transition-state theory on rev-vdW-DF2//r2SCAN+rVV10 run on H/Si(001)-(2×1), H-covered everywhere but the reaction site, reaction Si2H6(g) → SiH3* + SiH3* (dissociative adsorption; SiH3 goes to the Si atom and SiH3 to the Sn atom) at the two atoms of one dimer (bare Si and bare Sn), A = 2.36 nm² per surface cell (remark: r2SCAN+rVV10 missed its lab check on barriers; one fragment hasn't reached its own site) finished: log k (base 10, s⁻¹) referenced to the adsorbed state, T = 800 °C = 10.0, log k (base 10, s⁻¹) referenced to the adsorbed state, T = 1000 °C = 10.4
r2SCAN-D4//ωB97X-D3(BJ) run on gas-phase dissociative ionization e⁻ + AlH3(NCMe) → AlH3⁺ + MeCN + 2 e⁻, NCMe: acetonitrile (remark: not checked against measurements) finished: thermochemical threshold Eth(0 K) = 11.13 eV
r2SCAN on r2SCAN+rVV10 geometries run on monoclinic HfO2(-111) hydroxylated to 2.3 bridged and 2.3 terminal OH groups/nm², surface Hf atom (bonded to 6 O, and to O of the adsorbate; 1.6 Å below the adsorbate-free surface's top heavy atom) beside the adsorbed product of the step O-Hf(MeCp)2(OMe)* + H2O → O-Hf(MeCp)2(OH)* + MeOH (earlier: Hf(MeCp)2Me(OMe) binds at O-H and loses Me as CH4), adsorbed at a surface density of 0.76 × 10¹⁴ per cm² (remark: the product may have lower forms) finished: initial-state Bader charge of Hf (no core hole) = 2.68 e, final-state Bader charge of Hf, including the core-hole charge = 2.83 e
optB88-vdW//r2SCAN+rVV10 run on a-SiO2 with a surface OH coverage of 4.1 per nm², reaction O-H* + Ru(dmpd)2 → O-Ru(dmpd)* + Hdmpd (Ru(dmpd)2 = bis(2,4-dimethylpentadienyl)ruthenium) at a full inhibitor layer of bis(dimethylamino)dimethylsilane (bound by SiMe2(NMe2)2 + H* → SiC4H12N* + C2H7N; 2.1 per nm²), less one molecule per cell,, A = 1.45 nm² per cell (remark: not checked against measurements; one patch of a glass that a learned potential made; the reference layer relaxed to a lower form; the slab has a lower form) finished: TS energy relative to separated reactants = 0.21 eV, activation barrier relative to the adsorbed state = 1.29 eV, change in transition-state energy due to the inhibitor (inhibited − uninhibited, most favorable site on each) = 0.48 eV, final-state energy with products adsorbed, relative to reactants at infinite separation = -0.81 eV, reaction energy including product desorption, relative to the separated reactants = 0.78 eV
DD-PBE0 run on interstitial O in amorphous InGaZnO4, at a site where it rests at charge 0 as a peroxide ion, with O bonded to Zn at 1.97 Å, Zn at 2.02 Å, In at 2.52 Å, and O bonded to Ga at 1.92 Å, In at 2.23 Å, Fermi level at the conduction band minimum, against ½O2 (remark: a learned potential made the glass; not checked against measurements, and a related check on crystals missed; one site in one model) finished: E_form, charge state 0 = 0.92 eV, E_form, charge state -2 = -1.51 eV
r2SCAN-D4//ωB97X-D3(BJ) run on gaseous Si(NH2)(OMe)3, name: aminotrimethoxysilane (remark: not checked against measurements) finished: ionisation energy (vertical) = 9.08 eV, adiabatic IP = 8.62 eV
transition-state theory on rev-vdW-DF2//r2SCAN+rVV10 run on Cu2O(100) model of the Cu native oxide, with 5.6 bridging OH sites per nm², reaction O-H* + HfCp2Me2 → O-Hf(C5H5)2Me* + CH4 (HfCp2Me2 = bis(cyclopentadienyl)dimethylhafnium), supercell area 1.43 nm², p_gas = 10 Pa (remark: this method missed its lab check on sticking probabilities) finished: Arrhenius activation energy of the surface reaction starting from the adsorbed state at 250 °C = 0.40 eV, log10 of the forward rate constant from the adsorbed state (s⁻¹) at 250 °C = 7.2, decadic logarithm of the reverse reaction rate constant, k in s⁻¹, at 250 °C = -8.9, log10 of the reactive sticking probability at 250 °C = -4.0
transition-state theory on rev-vdW-DF2//r2SCAN+rVV10 run on a-Al2O3 with a surface OH coverage of 7.2 per nm², reaction imidazole → N2C3H3* + H* (by N-H scission), supercell area 1.11 nm², p_gas = 10 Pa (remark: this method missed its lab check on sticking probabilities; one patch of a glass that a learned potential made; the slab has a lower form; with estimated vibrations) finished: log10 of the forward rate constant from the adsorbed state (s⁻¹) at 250 °C = -5.3
optB88-vdW//rev-vdW-DF2 run on reaction Ti(C6H6)2(g) + 1/2 [Al(N(CH3)2)3]2(g) + 33/2 H2(g) → TiAl(s) + 3 CH3NCH2(g) + 12 CH4(g) (remark: this method missed its lab check, putting depositions too far uphill) finished: electronic reaction energy ΔEr = -7.82 eV, Gibbs reaction energy at 200 °C, all gases at 1 bar each = -5.32 eV, Gibbs reaction energy at 300 °C, all gases at 1 bar each = -5.25 eV, Gibbs reaction energy at 400 °C, all gases at 1 bar each = -5.13 eV
CCSD(T)//ωB97X-D3(BJ) run on vapor-phase TiCl(OH) splitting into neutral TiCl and OH fragments (remark: not checked against measurements) finished: bond dissociation energy (BDE) at 0 K = 5.49 eV
r2SCAN+rVV10 run on hydrogenated a-SiC containing 42 atom % H (Si40C44H60 supercell), reaction Si-C + HF → Si-F + H-C of one molecule with one Si-C bond, at one 1.92 Å bond picked as typical, with the attacked Si bonded to 4 C, and the leaving C to 2 H and 2 Si at angles of 103°, 109° and 120° to the bond, with the molecule beside it, before it reacts (remark: the glass is a bond-switching model) finished: internuclear distance r between the attacked silicon and the leaving carbon = 1.93 Å, d(Si–F) between the attacked atom and the F from the molecule = 3.24 Å, d(F_molecule–H_transferred) = 0.99 Å, C···H distance (leaving atom to transferred atom) = 2.66 Å
binary-encounter-Bethe (BEB) theory on Hartree-Fock orbitals with an ωB97M-V threshold run on gaseous Se(SMe)2, name: bis(methanethiolato)selenium (remark: not checked against measurements) finished: k_ion (Maxwellian electrons, kBT = 2 eV) = 8e-16 m³/s, k_ion (Maxwellian electrons, kBT = 3 eV) = 5.4e-15 m³/s, k_ion (Maxwellian electrons, kBT = 5 eV) = 3e-14 m³/s, k_ion (Maxwellian electrons, kBT = 10 eV) = 1.4e-13 m³/s
GGA-PBEsol run on polar orthorhombic (Pca21) HfO2 with Yb on 18.8% of the cation sites and compensating vacancies on 4.69% of the O sites, stress-free, one quasi-random Hf26Yb6O61 cell, single domain, axis 1 the long one and 3 along the polarization as counted from fluorite (remark: not checked against measurements; the polar phase is strongly distorted; a more distorted form of the stress-free polar phase is lower) finished: elastic stiffness constant C44 = 59 GPa, elastic stiffness constant C55 = 54 GPa, elastic stiffness constant C66 = 82 GPa
B3LYP-D4/C-PCM run on first intermediate in the aqueous cleavage of the Sn-O bond of Sn(OH)3-OSn(OH)3 (a cluster model of SnO2) by F⁻, 1 further explicit water, etchant at 1 mol/L, a path on which the metal first binds the new group; at this point: with the bond whole and a new group other than water on the metal finished: Sn–O(leaving group) distance = 1.987 Å, Sn–F distance to the incoming group = 2.038 Å, new bond–leaving group bond angle = 89 °
GGA-PBEsol run on single Cu adatom on monolayer h-BN (remark: the same calculation in r2SCAN+rVV10 missed its lab check on metal adatoms) finished: adsorption energy relative to the free atom (negative = bound) = -0.477 eV
HSE run on monoclinic ZrO2 (P21/c), Hg on Zr's site, net spin 1 μB at charge +1 and 0 μB at charge 0, in a metastable form at charge +1 (remark: such energies were too low in their lab check) finished: vertical emission energy for radiative electron capture at charge state +1 = 3.36 eV, E_opt (vertical), electron photoionization to the conduction band from charge 0 = 5.20 eV